First-principles data

Task: estimate the HSE06-D3(BJ)//r2SCAN+rVV10 result for the etch step (*N)2(*NH)SiF + HCl(g) → (*N)(*NH)SiClF + *NH (HCl breaking the Si-N back bond (to *N)) on β-Si<sub>3</sub>N<sub>4</sub>(0001) with surface group densities of 6.0 nm⁻² for OH and 6.0 nm⁻² for NH (lateral cell size: 1.50 nm²) (remark: one edge is a state of the slab's back; the surface is metastable, as it has a lower form).
Answer: calculated E<sub>gap</sub> (thin slab, incl. surface states, before reaction) 4.99 eV, vacuum-referenced highest occupied eigenvalue of the slab prior to the step -7.22 eV, slab conduction band minimum (CBM) including surface states, relative to vacuum, before reaction -2.22 eV and calculated E<sub>gap</sub> (thin slab, incl. surface states, products adsorbed) 5.01 eV

Task: estimate the B2GP-PLYP-D3(BJ)//ωB97X-D3(BJ) result for the gas-phase dissociation SnH2(OMe)2 → SnH(OMe)2 + H (remark: not checked against measurements).
Answer: BDE(0 K) 2.99 eV

Q: What does transition-state theory on rev-vdW-DF2//r2SCAN+rVV10 give for the reaction O-H* + WF6 → O-WF5* + HF at a full inhibitor layer of bis(dimethylamino)dimethylsilane (bound by SiMe2(NMe2)2 + H* → SiC4H12N* + C2H7N; 1.8 per nm²), less one molecule per cell, on OH-terminated amorphous Al<sub>2</sub>O<sub>3</sub> (7.2 OH nm⁻²) (1.11 nm² slab cell, gas phase at 10 Pa) (remark: not checked against measurements; one patch of a glass that a learned potential made; the slab has a lower form; with estimated vibrations)?
A: The Arrhenius activation energy for reaction from the adsorbed state (400 °C) is 0.66 eV, the decadic logarithm of the rate coefficient in s⁻¹ for reaction out of the adsorbed state at 400 °C is 8.3 and the log10 γ (γ = reaction probability per collision) at 400 °C is -4.0.

Task: estimate the r2SCAN with spin–orbit coupling result for monoclinic TaNi<sub>3</sub> (r²SCAN geometry, a < b < c setting).
Answer: average Fermi velocity 3.05 ×10⁵ m/s

Q: What does transition-state theory on optB88-vdW//r2SCAN+rVV10 give for HfCl4 adsorbed on a full inhibitor layer of methanesulfonic acid (bound by MeSO3H + OH* → CH3SO3* + H2O; 3.4 per nm²), less one molecule per cell, on OH-terminated amorphous SiO<sub>2</sub> (4.1 OH nm⁻²) (1.45 nm² slab cell, gas phase at 10 Pa) (remark: not checked against measurements; one patch of a glass that a learned potential made; the slab has a lower form; with estimated vibrations)?
A: The log10 θ<sub>mol</sub>,eq (fractional, non-reactive) at 250 °C is -2.7.

Q: What does RPBE ΔSCF on r2SCAN+rVV10 geometries give for a surface Ru atom (bonded to 4 H and 9 Ru; 0.1 Å above the adsorbate-free surface's top heavy atom) beside intact adsorbed NH2 on Ru(0001), with a full layer of H in fcc hollows (coverage 0.99 per nm²) (remark: at best metastable, as a reacted form is lower; a bond of the surface opens)?
A: The E<sub>B</sub>(Ru 3d5/2) (E<sub>F</sub> = 0, calibrated to one experimental line) is 279.98 eV and the Ru 3d5/2 core-level shift with respect to the substrate line is -0.02 eV.

Q: What does hybrid DFT (HSE06) give for the point defect Rh<sub>In</sub> in bixbyite indium sesquioxide (most favourable atomic arrangement for each defect charge) (remark: not checked against measurements)?
A: The relaxation volume in charge state +2 with the Fermi level at the valence band maximum is -3.9 Å^3 and the relaxation volume in charge state +2 with the Fermi level at the conduction band minimum is 8.0 Å^3.

Q: What does transition-state theory on r2SCAN+rVV10 give for the etch step Cl2(g) → Cl (on the site's neighbour Si) + Cl (on the site's own Si), with the surface's Si-Si (the named bond) parted (the first reaction of Cl2 near the Si-Si dimer bond of (*O)(*Si)(*SiCl)SiCl; O inserted in one of its back bonds) on Si(100)-(2×1), with one Cl on each dimer atom (1.18 nm² cell) (remark: this method missed its lab check on barriers; another bond may react more easily)?
A: The decadic logarithm of the barrier-crossing frequency per vacant site in s⁻¹ from the gas at 1 Torr and 25 °C is -4.4, the decadic logarithm of the barrier-crossing frequency per vacant site in s⁻¹ from the gas at 1 Torr and 250 °C is -1.5, the decadic logarithm of the barrier-crossing frequency per vacant site in s⁻¹ from the gas at 1 Torr and 600 °C is 0.3, the log₁₀ of the surface reaction rate constant k (s⁻¹) from the adsorbed state at 25 °C is 2.2 and the log₁₀ of the surface reaction rate constant k (s⁻¹) from the adsorbed state at 250 °C is 6.3.

Q: What does r2SCAN-D4//ωB97X-D3(BJ) give for the gas-phase dissociative ionization e⁻ + ZnMeEt → ZnMe + C2H5⁺ + 2 e⁻ (remark: not checked against measurements)?
A: The thermodynamic threshold (T = 0 K) is 10.93 eV.

Task: estimate the hybrid DFT (HSE06) result for the (Al<sub>Ga</sub> + V<sub>Ga</sub>) complex in hexagonal gallium(III) nitride (Q = 0, S = 3/2, point group ~Cs).
Answer: combined contribution of all aluminum atoms to the net spin magnetisation 0.00 electrons, combined contribution of all gallium atoms to the net spin magnetisation -0.05 electrons and combined contribution of all nitrogen atoms to the net spin magnetisation 3.05 electrons

Q: What does RPBE//rev-vdW-DF2 give for NH<sub>2</sub>* on Ni-terminated δ-Ni<sub>2</sub>Si(100) (b < a < c) (periodic surface cell of 1.05 square nanometres) (remark: not checked against measurements; the surface itself rearranges; at best metastable in rev-vdW-DF2; a forced packing, past saturation)?
A: The average formation energy per adsorbate with respect to NH<sub>3</sub> and H<sub>2</sub> gases, 15.3 adsorbates/nm² is 1.01 eV.

Task: estimate the rev-vdW-DF2 result for CH<sub>2</sub>CH adsorbed on the Al/Co-terminated CoAl(110) surface.
Answer: sum of net atomic Bader charges over the adsorbate -0.82 e, work-function difference between the surface with and without the adsorbate, one adsorbate per 0.91 nm² -0.29 eV and highest unscaled harmonic adsorbate frequency ω<sub>max</sub> 3003 1/cm

Q: What does HSE06 ΔSCF on r2SCAN+rVV10 geometries give for a B atom (in a molecule with no bond to the surface; bonded to 4 H and B; one of 2 alike) of intact adsorbed B2H6 on clean amorphous InGaZnO<sub>4</sub> (adsorbed at a surface density of 0.86 × 10¹⁴ per cm²) (remark: its lab check passed, but had no case like this; one small patch, and a learned potential made the glass; at best metastable, as a reacted form is lower)?
A: The B 1s binding energy (referenced to the vacuum level of the adsorbate-free surface, calibrated to one measured line) is 196.42 eV.

Task: estimate the HSE06 + Boltzmann transport with a constant relaxation time result for SrAg (Pnma) (structure optimized with r2SCAN, axes chosen so that a > c > b) (remark: the same calculation in r2SCAN missed its lab check on Hall coefficients for a constant mean free path).
Answer: low-field Hall coefficient R<sub>0</sub> for H ∥ a at T = 295 K 2.91 ×10⁻¹⁰ m³/C, initial slope dρ_H/dB of the ordinary Hall resistivity for B ∥ b at 295 K (negative if electron-like) -2.61 ×10⁻¹⁰ m³/C, ordinary weak-field Hall coefficient at 295 K with the field along the c axis (negative for electron-like carriers) 0.993 ×10⁻¹⁰ m³/C and low-field ordinary Hall constant at 295 K, averaged over field directions (positive if hole-like) 0.433 ×10⁻¹⁰ m³/C

Q: What does optB88-vdW//rev-vdW-DF2 give for Mo(321) with adsorbed CHCO (remark: the same calculation in rev-vdW-DF2 missed its lab check)?
A: The ΔE<sub>f</sub> (vs. CH<sub>4</sub>(g), H<sub>2</sub>O(g), H<sub>2</sub>(g)) is 1.00 eV.

Q: What does LAK + Boltzmann transport with a constant mean free path give for Mo2NiB2 (Immm) (r2SCAN structure, axes a < b < c) (remark: the same calculation in r2SCAN missed its lab check)?
A: The apparent carrier conc. n<sub>Hall</sub> at 295 K (from magnitude of avg. R<sub>H</sub>) is 10.6 ×10²² cm⁻³ and the carrier Hall mobility normalised to a mean free path of 1 nm at 295 K is 0.346 cm²/Vs.

Q: What does HISS give for V_O + H near the interface of a-HfO<sub>2</sub> on a-In<sub>3</sub>GaZn<sub>2</sub>O<sub>8</sub> (2.0 Å from interface 1 on the amorphous HfO<sub>2</sub> side) (remark: one site in one model; a lower structure may be missing; the passivant doesn't stay bonded at the defect; its depth differs with its charge; not checked against measurements)?
A: The dissociation energy for release of a free H atom, E<sub>F</sub> = E<sub>VBM</sub> of a-In<sub>3</sub>GaZn<sub>2</sub>O<sub>8</sub> is 5.39 eV, the E<sub>bind</sub> of H (isolated-atom reference, positive = stable against loss of the atom), E<sub>F</sub> at mid-gap of amorphous In<sub>3</sub>GaZn<sub>2</sub>O<sub>8</sub> is 3.79 eV and the dissociation energy for release of a free H atom, E<sub>F</sub> = E<sub>CBM</sub> of a-In<sub>3</sub>GaZn<sub>2</sub>O<sub>8</sub> is 2.20 eV.

Task: estimate the optB88-vdW//rev-vdW-DF2 result for CH<sub>2</sub>NH adsorbed on the Al/Ni-terminated NiAl(110) surface (remark: the same calculation in rev-vdW-DF2 missed its lab check).
Answer: ΔE<sub>ads</sub> (negative for stable adsorption) -1.22 eV and ΔE<sub>f</sub> (vs. CH<sub>4</sub>(g), NH<sub>3</sub>(g), H<sub>2</sub>(g)) 1.13 eV

Q: What does B3LYP-D4/C-PCM with no outer waters give for Zn(C<sub>6</sub>H<sub>5</sub>O<sub>3</sub>)(H<sub>2</sub>O)<sub>4</sub>⁺ (aq) (octahedral, singlet, ligand bound by 1 carbonyl O and 1 phenolic O; ligand, in any protonation state: maltolate)?
A: The O–H bond length for the most positively charged H is 0.971 Å, the ZPVE is 521.0 kJ mol⁻¹ and the CN_Zn is 6.

Task: estimate the PBE0-D3(BJ)//ωB97X-D3(BJ) result for the gas-phase dissociative ionization e⁻ + GeMe(vinyl) → GeMe⁺ + C2H3 + 2 e⁻ (remark: not checked against measurements).
Answer: thermodynamic threshold (T = 0 K) 10.14 eV

Task: estimate the LAK on r2SCAN geometries result for InAs:Ge (F-43m, N_Ge = 2.8×10²⁰ cm⁻³, 1.56% of As sites) (non-SOC calculation, ordered array of charge-neutral dopants, undoped r2SCAN+rVV10 cell parameters) (remark: not checked against measurements).
Answer: energy difference between the valence band edge and the Fermi level (E<sub>v</sub> − E<sub>F</sub>) 0.104 eV and depth of the Fermi level below the CBM 0.651 eV

Task: estimate the transition-state theory on rev-vdW-DF2//r2SCAN+rVV10 result for the reaction O-[C6H15Si]* + HfCp(NMe2)3 → O-Hf(C5H5)(NMe2)2* + [C6H15Si]NMe2 (HfCp(NMe2)3 = (cyclopentadienyl)tris(dimethylamido)hafnium) at a full inhibitor layer of butyl(dimethylamino)dimethylsilane (bound by SiMe2(nBu)(NMe2) + H* → SiC6H15* + C2H7N; 2.5 per nm²), less one molecule per cell, on OH-terminated amorphous HfO<sub>2</sub> (6.7 OH nm⁻²) (1.19 nm² slab cell, gas phase at 10 Pa) (remark: not checked against measurements; from a constrained structure, not a true saddle; one patch of a glass that a learned potential made; with estimated vibrations).
Answer: decadic logarithm of the rate coefficient in s⁻¹ for reaction out of the adsorbed state at 250 °C -27.2

Q: What does ωB97X-D3(BJ) give for the pre-reaction complex of the gas-phase silylation NbF<sub>5</sub> + SiH<sub>2</sub>Cl<sub>2</sub> → Nb(SiHCl<sub>2</sub>)F<sub>4</sub> + HF (multiplicity: singlet)?
A: The separation of the hydrogen and fluorine atoms between which the reaction forms a bond is 2.73 Å and the MBO(H–F) for the bond formed during the reaction is 0.00.

Task: estimate the rev-vdW-DF2 result for Ti(C<sub>6</sub>H<sub>6</sub>) on the γ-TiAl(110) surface terminated by Al (remark: this method missed its lab check).
Answer: formation energy referenced to solid Ti and gas-phase CH<sub>4</sub> and H<sub>2</sub> 4.50 eV

Q: What does RPBE give for L12 ScIr<sub>3</sub> (remark: not checked against measurements)?
A: The (ħω_p)² is 38.5 eV².

Q: What does LAK with a full core hole on r2SCAN geometries give for an O atom (neighbours Ga at 1.85 Å (which has 4 O), Zn at 2.04 Å (4 O), In at 2.19 Å (6 O)) in amorphous In-Ga-Zn-O (In:Ga:Zn = 3:1:2) (pristine structure from quench run 1, 1 eV line broadening, absolute energy scale set by the measured peak of ZnO) (remark: not checked against measurements; a learned potential made the glass)?
A: The absorption cross-section at the only O K-edge peak is 1.05 Mb.

Task: estimate the scalar-relativistic r2SCAN result for a neutral Ir atom interacting with a neutral Pt atom in vacuum (pair energy minus the sum of the isolated-atom energies, lowest state found) (remark: not checked against measurements).
Answer: pair interaction energy at an interatomic distance of 1 Å 317.3 eV

Q: What does harmonic transition-state theory on rev-vdW-DF2 give for the reaction cyclo[CH(SiCl)CHCHCHCH]* → (Cp)* + SiCl* on Co/Si-terminated CoSi2(110) (remark: this method missed its lab check on barriers)?
A: The lg(k<sub>fwd</sub>/s⁻¹) at 200 °C is 6.3, the lg(k<sub>fwd</sub>/s⁻¹) at 300 °C is 7.7, the lg(k<sub>fwd</sub>/s⁻¹) at 400 °C is 8.7 and the log10(k<sub>rev</sub>/s⁻¹) at 300 °C, per site at unit coverages is 4.2.

Task: estimate the hybrid DFT (HSE06) result for an O vacancy in amorphous In-Ga oxide (In:Ga = 1:2) (180-atom sample no. 7) (remark: a learned potential made the glass; not checked against measurements).
Answer: activation energy for long-range migration out of the deepest trap site, charge +2 2.08 eV

Task: estimate the DFT (LDA) result for the α-PbO<sub>2</sub> form of TiO<sub>2</sub> co-doped on the Ti sublattice with 2 La and 1 W per 8 formula units (most stable of the configurations tested, unstressed) (remark: the same calculation in r2SCAN+rVV10 missed its lab check; the rutile cell is partly reconstructed; the α-PbO2-type cell is partly reconstructed; these methods wrongly put other TiO2 phases below rutile; the α-PbO2-type cell's phonons weren't tested).
Answer: energy relative to rutile -279.5 meV per formula unit

Q: What does HSE06 (relaxed in HSE06) give for missing oxygen atom in amorphous In-Ga-Zn oxide with In, Ga and Zn in the atomic ratio 1:2:1 (model 8 (171 atoms/cell), Fermi level at E<sub>C</sub>, reservoir ½O<sub>2</sub>) (remark: a learned potential made the glass; not checked against measurements)?
A: The site-minimum formation energy, charge 0 is 2.50 eV.

Task: estimate the rev-vdW-DF2//PBE0-D3(BJ) result for the gas-phase reaction Zn(C2H5)(dmap) → Zn(C2H5)(CH3) + CH3N(CH3)CH2CHO (dmap: 1-dimethylamino-2-propoxide) (remark: the same calculation in ωB97M-V missed its lab check on main-group barriers).
Answer: activation enthalpy ΔH‡ at 298 K, one step 182.8 kJ mol⁻¹